Simulation summary

compound & system & method & result \\
\hline
gaseous MoF(OH)4 & - & PBE0-D3(BJ) & electric dipole moment 1.12 D; HOMO energy, E$_{HOMO}$ -6.74 eV; theoretical E$_{gap}$ (HOMO-LUMO) 3.42 eV; zero-point vibrational correction 149.9 kJ mol⁻¹; S°_298 385 J/(mol K); harmonic frequency of the strongest IR band 713 cm^-1 \\
gaseous [Zr(OEt)4]2 & - & PBE0-D3(BJ) & electric dipole moment 0.09 D; HOMO energy, E$_{HOMO}$ -7.24 eV; theoretical E$_{gap}$ (HOMO-LUMO) 7.00 eV; zero-point vibrational correction 1476.6 kJ mol⁻¹; S°_298 999 J/(mol K); harmonic frequency of the strongest IR band 1205 cm^-1 \\
gaseous GaF & - & PBE0-D3(BJ) & electric dipole moment 2.36 D; HOMO energy, E$_{HOMO}$ -7.95 eV; theoretical E$_{gap}$ (HOMO-LUMO) 6.53 eV; zero-point vibrational correction 3.6 kJ mol⁻¹; S°_298 228 J/(mol K); harmonic frequency of the strongest IR band 610 cm^-1 \\
gaseous HfF4(OMe2) & - & PBE0-D3(BJ) & electric dipole moment 5.44 D; HOMO energy, E$_{HOMO}$ -9.30 eV; theoretical E$_{gap}$ (HOMO-LUMO) 8.80 eV; zero-point vibrational correction 237.3 kJ mol⁻¹; S°_298 451 J/(mol K); harmonic frequency of the strongest IR band 624 cm^-1 \\
isolated neutral Cu–Bi atom pair & sign convention: + for a positive Bi end, state: lowest found & scalar-relativistic r2SCAN & μ(R = 0.35 Å) -1.05 D; μ(R = 0.4 Å) -2.01 D; μ(R = 0.45 Å) -5.09 D; μ(R = 0.5 Å) -4.79 D; μ(R = 0.6 Å) -3.38 D; μ(R = 0.7 Å) -2.04 D \\
gaseous GeHI2 & name: diiodogermyl radical & ωB97M-V without VV10//ωB97X-D3(BJ) & μ 1.12 D \\
isolated neutral Sb–Ir atom pair & sign convention: + for a positive Ir end, state: lowest found & scalar-relativistic r2SCAN & μ(R = 0.9 Å) -2.36 D; μ(R = 1 Å) -1.66 D; μ(R = 1.1 Å) -1.14 D; μ(R = 1.2 Å) -0.72 D; μ(R = 1.3 Å) -1.71 D; μ(R = 1.4 Å) -1.22 D \\
an isolated pair of neutral O and Lu atoms & lowest electronic state found, positive if the Lu end is positive & scalar-relativistic r2SCAN & μ(R = 0.5 Å) -0.84 D; μ(R = 0.6 Å) -0.37 D; μ(R = 0.7 Å) 0.56 D; μ(R = 0.8 Å) 0.93 D; μ(R = 0.9 Å) -3.82 D; μ(R = 1 Å) -2.88 D \\
gaseous BFBr & name: bromofluoroboron & ωB97M-V without VV10//ωB97X-D3(BJ) & μ 0.11 D \\
gaseous CH3C(O)OSiH2OSiH2OSiH2OSiH2OH & - & ωB97X-D3(BJ) & dipole moment μ 3.58 D \\
gaseous NiCl2(tmeda) & tmeda: tetramethylethylenediamine & PBE0-D3(BJ) & electric dipole moment 7.78 D; HOMO energy, E$_{HOMO}$ -6.90 eV; theoretical E$_{gap}$ (HOMO-LUMO) 5.13 eV; zero-point vibrational correction 604.5 kJ mol⁻¹; S°_298 502 J/(mol K); harmonic frequency of the strongest IR band 3021 cm^-1 \\
gaseous BBr2 & - & PBE0-D3(BJ) & electric dipole moment 0.41 D; HOMO energy, E$_{HOMO}$ -6.30 eV; theoretical E$_{gap}$ (HOMO-LUMO) 4.06 eV; zero-point vibrational correction 9.6 kJ mol⁻¹; S°_298 293 J/(mol K); harmonic frequency of the strongest IR band 865 cm^-1 \\
gaseous SiF(OMe) & name: fluoro(methoxo)silicon & ωB97M-V without VV10//ωB97X-D3(BJ) & μ 1.34 D \\
gaseous Ge(NCO)4 & - & PBE0-D3(BJ) & electric dipole moment 0.02 D; HOMO energy, E$_{HOMO}$ -9.33 eV; theoretical E$_{gap}$ (HOMO-LUMO) 7.86 eV; zero-point vibrational correction 145.4 kJ mol⁻¹; S°_298 506 J/(mol K); harmonic frequency of the strongest IR band 2355 cm^-1 \\
gaseous Se(NMe2)(OH) & name: (dimethylamido)(hydroxo)selenium & ωB97M-V without VV10//ωB97X-D3(BJ) & μ 1.92 D \\
gaseous PtCl(CO)2 & - & ωB97X-D3(BJ) & dipole moment μ 3.62 D \\
isolated neutral As–Tl atom pair & sign convention: + for a positive Tl end, state: lowest found & scalar-relativistic r2SCAN & μ(R = 0.8 Å) -0.72 D; μ(R = 0.9 Å) -1.35 D; μ(R = 1 Å) -0.49 D; μ(R = 1.1 Å) 0.20 D; μ(R = 1.2 Å) 0.68 D; μ(R = 1.3 Å) 1.05 D \\
gaseous Mo2Cl10 & from the crystal with space group C2/m, 3 formula units per primitive cell & rev-vdW-DF2 & dipole moment μ 0.00 D; harmonic frequency of the softest vibrational mode 39 cm^-1; mean distance between bonded molybdenum and chlorine atoms 2.356 Å \\
gaseous RuH(PF3)4 & name: hydridotetrakis(trifluorophosphine)ruthenium & ωB97M-V without VV10//ωB97X-D3(BJ) & μ 0.46 D \\
an isolated pair of neutral S and Pt atoms & lowest electronic state found, positive if the Pt end is positive & scalar-relativistic r2SCAN & μ(R = 0.7 Å) 1.90 D; μ(R = 0.8 Å) 3.86 D; μ(R = 0.9 Å) 0.32 D; μ(R = 1 Å) -1.08 D; μ(R = 1.1 Å) -0.04 D; μ(R = 1.2 Å) 0.53 D \\
gaseous SiF4 & - & ωB97X-D3(BJ) & dipole moment μ 0.00 D \\
gaseous MoO2(NEt2) & name: (diethylamido)dioxomolybdenum & ωB97M-V without VV10//ωB97X-D3(BJ) & μ 5.51 D \\
gaseous [Zn(tBu)2]2 & - & PBE0-D3(BJ) & electric dipole moment 0.00 D; HOMO energy, E$_{HOMO}$ -6.08 eV; theoretical E$_{gap}$ (HOMO-LUMO) 5.31 eV; zero-point vibrational correction 1266.0 kJ mol⁻¹; S°_298 728 J/(mol K); harmonic frequency of the strongest IR band 2984 cm^-1 \\
an isolated pair of neutral Kr and W atoms & lowest electronic state found, positive if the W end is positive & scalar-relativistic r2SCAN & μ(R = 2.4 Å) -3.12 D; μ(R = 2.6 Å) -2.49 D; μ(R = 2.8 Å) -1.90 D; μ(R = 3 Å) -1.40 D; μ(R = 3.25 Å) -0.91 D \\